First-principles data

## tetragonal V2WSi2 (P4/mbm)
rMS-RPBEl results
mean atomic volume: 13.4 A^3/atom

## BaSr2Cd2O5 (C2/m)
MACE-MPA-0+D3(BJ) (machine-learned potential) results
mean atomic volume: 16.2 A^3/atom

## VTl2F4 (I4/mmm)
DFT-r2SCAN results
mean atomic volume: 17.1 A^3/atom

## trigonal Pb3Sn3S2Se4 (P-3m1)
DFT-PBEsol results
mean atomic volume: 26.4 A^3/atom